Calculated properties

Calculations on orthorhombic VRb3Si2O7 (Cmcm) with PBE+U yield a volume of 14.8 Å³ per atom.

With DFT-PBEsol, we obtain for tetragonal VCdO2Se (P4/mmm) a density of states within about 0.2 eV of the Fermi level of 0.374 states/eV per atom, a spin polarisation near the Fermi level of 58.14 % and a largest spin moment on one atom of 0.598 μB.

Calculations on hexagonal Hf2NCl (P-6m2) with DFT-r2SCAN (remark: doubtful: it includes the strain energy of another functional's geometry) yield a formation energy of -1.09 eV per atom.

Calculations on Ge3Si3N8 (P-6) (+1.5% biaxial strain in the (0001) plane) with DFT-PBE (remark: doubtful) yield a hole mass (harmonic mean over directions) of 2.520 m_e.

With HSE06@PBE, we obtain for tetragonal Sn2CO2 (I-4m2) (at p = 1.5 GPa) a computed band gap of 1.40 eV.

In the lab, unstrained Ag3Sn (Pmmn) shows a band gap of 0 eV (a metal, no gap). Calculations on ε-Ag3Sn (Pmmn) (+2.4% biaxial strain in the (010) plane, other dimensions held) with DFT-PBEsol yield a computed band gap of 0.00 eV.

With DFT (LDA), we obtain for trigonal ordered Si0.125Ge0.875 (P3m1) a volume of 22.2 Å³ per atom.

Calculations on rhombohedral Co12TaTi3 (R-3m) with SevenNet-0 (machine-learned potential) yield a formation energy of -0.28 eV per atom.